Simulation summary

WMoB4 (P-6m2) by SCAN (remark: doubtful: it includes the strain energy of another functional's geometry) → energy relative to the P-3m1 order with 14% unlike pairs 1.152 meV/atom